First-principles data

r2SCAN gives PbFCl-type NdSeF a shear modulus of 48 GPa and a Young's modulus of 123 GPa. r2SCAN predicts that sodium cyanate (R3m, rhombohedral) has a density of 1.95 g/cm³, an energy above competing phases of 79 meV/atom and a cohesive energy of 5.12 eV/atom. In the lab, it shows a density of 1.937 g/cm³ (F5_1 type). HSE06 predicts that Ca4TiN4 (P-1) has a computed least direct gap of 2.66 eV. HSE06 predicts that Ag2SnSeS2 (Cmc21) has a computed band gap of 1.14 eV. r2SCAN gives Ag2CdSnTe4 (I-42m, tetragonal) an electron-phonon coupling λ with 0.05 holes per atom in r2SCAN of 0.166, a logarithmic mean energy of the phonons that couple with 0.05 holes per atom in r2SCAN of 5.2 meV, a superconducting temperature by anisotropic theory with 0.05 holes per atom in r2SCAN of 0.0 K and a superconducting temperature with 0.05 holes per atom in r2SCAN of 0.0 K. r2SCAN predicts that NiAsO3 (P1, triclinic) has a largest atomic moment of 1.65 μB, a magnetisation of 0.00 T and a lead of parallel spins over the best other order of -15 meV per magnetic atom. strained cells' stresses (r²SCAN+rVV10) predicts that Tl2P2S6 (Immm, orthorhombic) (temperature: 600, carriers: holes, doping: 19) has a longitudinal modulus, as AMSET was given it of 38 GPa. r2SCAN gives Sc2PdIn8 (P4/mmm, tetragonal) a volume of 22.4 Å³ per atom. r2SCAN gives Sb3Te2 (P-3m1, trigonal) a net moment of 0.00 μB per atom. r²SCAN+rVV10 predicts that GaAl3Sb4 (P-43m) has an energy of formation of -0.22 eV per atom. r²SCAN+rVV10 gives BiGa2Te4 (P4/nnc, tetragonal) a computed least direct gap of 1.28 eV. r2SCAN predicts that Ga2Ge2Se5 (Pna2_1, orthorhombic) has an energy of formation of -0.47 eV per atom.